{"formula": "4H-silicon carbide", "case": "Sc_{Si}–Si_{C}, 4H polytype, charge 0, spin 1/2, on the quasi-cubic site of C and the quasi-cubic site of Si, about C3v symmetry, nucleus: Sc with 4 C at 2.07 to 2.28 Å and 4 Si at 2.53 to 2.63 Å, part of the defect, 2.53 Å from the atom with the most spin", "xc": "PBEsol on HSE06 geometries", "spin-up minus spin-down electron count in the atom's Voronoi cell [electrons]": 0.149}
{"formula": "monoclinic HfO2", "sg": "P21/c", "case": "Sc on Hf's site next to interstitial H, charge -1, spin 1/2, about C1 symmetry, nucleus: Sc with 7 O at 2.10 to 2.23 Å and 1 H at 2.38 Å, part of the defect, 4.14 Å from the atom with the most spin", "xc": "PBEsol on HSE06 geometries", "remark": "this charge is never the stable one", "spin-up minus spin-down electron count in the atom's Voronoi cell [electrons]": 0.020}
{"formula": "ordered Hf0.5Zr0.5O2", "sg": "Pc", "case": "W_{Hf}–H_{i}, polar orthorhombic phase, Hf and Zr in alternate (001) planes, charge -2, spin 1/2, about C1 symmetry, nucleus: W with 1 H at 1.71 Å, 6 O at 2.06 to 2.29 Å and 1 Zr at 2.91 Å, part of the defect and with the most spin", "xc": "PBEsol on HSE06 geometries", "spin-up minus spin-down electron count in the atom's Voronoi cell [electrons]": 0.694}
{"formula": "monoclinic ZrO2", "sg": "P21/c", "case": "Cl on O's site next to N on O's site, charge +1, spin 1/2, on the O site with 3 Zr at a mean 2.09 Å and the O site with 3 Zr at a mean 2.09 Å, about C1 symmetry, nucleus: Zr with 5 O at 2.04 to 2.24 Å, 1 N at 2.16 Å and 1 Cl at 2.63 Å, 2.16 Å from the atom with the most spin", "xc": "DD-PBE0 on HSE06 geometries", "remark": "this charge is never the stable one", "spin-up minus spin-down electron count in the atom's Voronoi cell [electrons]": -0.006}
{"formula": "α-alumina", "case": "Ca_{Al}–F_{O}, charge +1, spin 1/2, about C1 symmetry, nucleus: F with 2 Al at 1.83 to 1.99 Å and 1 Ca at 2.10 Å, part of the defect, 5.73 Å from the atom with the most spin", "xc": "PBEsol on HSE06 geometries", "spin-up minus spin-down electron count in the atom's Voronoi cell [electrons]": 0.000}
{"formula": "silicon", "case": "Au_{Si}–Cr_{i}, charge 0, spin 3/2, about C3v symmetry, nucleus: Au with 4 Si at 2.32 to 2.50 Å and 1 Cr at 2.61 Å, part of the defect, 2.61 Å from the atom with the most spin", "xc": "PBEsol on HSE06 geometries", "remark": "may be spin-contaminated; sensitive to the k-mesh", "spin-up minus spin-down electron count in the atom's Voronoi cell [electrons]": -0.088}
{"formula": "aluminum nitride", "case": "Be_{Al}–Ti_{Al}, charge -1, spin 1/2, about Cs symmetry, nucleus: Al with 4 N at 1.85 to 1.90 Å, 3.22 Å from the atom with the most spin, mean of 2 alike", "xc": "PBEsol on HSE06 geometries", "spin-up minus spin-down electron count in the atom's Voronoi cell [electrons]": 0.006}
{"formula": "HfSiO4", "sg": "I41/amd", "case": "B on Si's site next to F on O's site, charge +1, spin 1/2, about Cs symmetry, nucleus: Hf with 8 O at 2.10 to 2.31 Å, 4.01 Å from the atom with the most spin", "xc": "HSE", "spin-up minus spin-down electron count in the atom's Voronoi cell [electrons]": 0.001, "d-orbital spin population in the atom's PAW sphere [electrons]": 0.001}
{"formula": "hexagonal lanthanum oxide", "case": "Ge_{La}–H_{i}, charge +1, spin 1/2, about Cs symmetry, nucleus: La with 7 O at 2.34 to 2.66 Å, 3.45 Å from the atom with the most spin", "xc": "HSE", "remark": "this charge is never the stable one", "spin-up minus spin-down electron count in the atom's Voronoi cell [electrons]": 0.004, "d-orbital spin population in the atom's PAW sphere [electrons]": 0.002, "f-projected spin magnetization within the atom's PAW sphere [electrons]": 0.001}
{"formula": "gallium phosphide", "case": "Cd_{Ga}–V_{P}, charge +1, spin 1/2, about Cs symmetry, nucleus: P with 4 Ga at 2.36 to 2.37 Å, 5.8 Å from the atom with the most spin, mean of 2 alike", "xc": "PBEsol on HSE06 geometries", "remark": "this charge is never the stable one", "spin-up minus spin-down electron count in the atom's Voronoi cell [electrons]": 0.006}
{"formula": "beta-silicon nitride", "sg": "P6_3/m", "case": "Bi_{Si}, charge 0, spin 1/2, about Cs symmetry, nucleus: Si with 4 N at 1.69 to 1.76 Å, 3.97 Å from the atom with the most spin", "xc": "PBEsol on HSE06 geometries", "remark": "this charge is never the stable one", "spin-up minus spin-down electron count in the atom's Voronoi cell [electrons]": 0.006}
{"formula": "α-quartz SiO2", "sg": "P3221", "case": "Sn on Si's site next to interstitial Cu, charge 0, spin 1/2, about C1 symmetry, nucleus: Sn with 4 O at 1.96 to 2.11 Å, part of the defect and with the most spin", "xc": "PBEsol on HSE06 geometries", "remark": "this charge is never the stable one", "spin-up minus spin-down electron count in the atom's Voronoi cell [electrons]": 0.406}
{"formula": "gallium arsenide", "case": "As_{Ga}–H_{i}, charge 0, spin 1/2, about C3v symmetry, nucleus: Ga with 4 As at 2.45 Å, 6.08 Å from the atom with the most spin, mean of 3 alike", "xc": "HSE", "remark": "this charge is never the stable one", "spin-up minus spin-down electron count in the atom's Voronoi cell [electrons]": 0.004, "s-projected spin magnetization within the atom's PAW sphere [electrons]": 0.001, "p contribution to the site's PAW-sphere spin magnetisation [electrons]": 0.003}
{"formula": "rutile (titanium dioxide)", "case": "Ru_{Ti}, charge +2, spin 1, about C2 symmetry, nucleus: Ru with 6 O at 1.80 to 2.07 Å, part of the defect and with the most spin", "xc": "DD-PBE0 on HSE06 geometries", "spin-up minus spin-down electron count in the atom's Voronoi cell [electrons]": 1.299}
{"formula": "zinc-blende Si0.5Ge0.5", "case": "Mn_{i}, an ordered alloy, charge +1, spin 2, about C3v symmetry, nucleus: Si with 4 Ge at 2.39 to 2.40 Å, 4.61 Å from the atom with the most spin, mean of 6 alike", "xc": "HSE", "spin-up minus spin-down electron count in the atom's Voronoi cell [electrons]": 0.003, "s-projected spin magnetization within the atom's PAW sphere [electrons]": 0.001, "p contribution to the site's PAW-sphere spin magnetisation [electrons]": 0.003}
{"formula": "alpha-quartz GeO2", "sg": "P3121", "case": "F on O's site next to Y on Ge's site, charge +1, spin 1/2, about C1 symmetry, nucleus: Y with 5 O at 2.00 to 2.76 Å and 1 F at 2.19 Å, part of the defect, 2.63 Å from the atom with the most spin", "xc": "r2SCAN on HSE06 geometries", "spin-up minus spin-down electron count in the atom's Voronoi cell [electrons]": -0.006}